Simulation summary

With r²SCAN+rVV10, we obtain for the reaction Si-O + NH3 → Si-NH2 + H-O of one molecule with one Si-O bond in densified a-SiO2 (for one 1.64 Å Si–O bond chosen for its low-energy transition state, attacked Si coordinated by 4 O, leaving O by 2 Si, Si–O–Si angle 122°) (remark: barely checked against measurements; the glass is a bond-switching model; probably about 0.2 eV too low, to judge by coupled cluster on molecules) an E(TS) − E(free molecule) − E(empty glass) of 0.52 eV and an activation barrier ΔE‡ referenced to the molecule's most stable precursor state at the bond of 0.92 eV.
Calculations on the reaction B-O + CH3OH → B-OCH3 + H-O of one molecule with one B-O bond in borophosphosilicate glass with a 3:2:14 molar ratio of boron to phosphorus to silicon (model composition Si28B6P4O75) (B–O scission at a site chosen as representative, 1.36 Å bond, target B bound to 3 O, leaving-group O shared by 1 B and 1 Si with a bridging angle of 139°) with r²SCAN on r²SCAN+rVV10 geometries (remark: barely checked against measurements; the glass is a bond-switching model; probably about 0.2 eV too low, to judge by coupled cluster on molecules) yield an E(TS) − E(free molecule) − E(empty glass) of 1.61 eV.
Calculations on the etch step F(g) → F (on its neighbour Si), with none of the surface's bonds parted (the first reaction of F• near the Si-Si dimer bond of (*Si)2(*SiI)SiI) on silicon (100)-(2×1) with a single iodine on each dimer atom (1.18 nm² slab cell) with HSE06-D3(BJ)//r²SCAN+rVV10 (remark: this method missed its lab check on barriers; a barrierless path may exist; a higher saddle may lie on the way; another bond may react more easily; includes the strain of a crowded layer; its electronic state is in doubt; semilocal DFT tends to lower or remove radicals' barriers; the etchant has already bound at the start; the path was followed in a higher electronic state; the saddle covers only a later part of the step; the saddle may be that of another motion) yield an ETS − E_separated reactants of -2.03 eV.
With PBE0-D3(BJ) on r²SCAN+rVV10 geometries, we obtain for the reaction Si-H + H2S → Si-SH + H2 of one molecule with one Si-H bond in amorphous SiC:H dielectric whose H atomic fraction is 42% (represented by Si40C44H60) (attack at Si bearing 1 H and 3 C, leaving H attached to 1 Si, at one 1.49 Å bond selected for a low-energy product) (remark: barely checked against measurements; the glass is a bond-switching model; probably about 0.2 eV too low, to judge by coupled cluster on molecules) an E(TS) − E(free molecule) − E(empty glass) of 1.88 eV and an activation barrier ΔE‡ referenced to the molecule's most stable precursor state at the bond of 1.46 eV.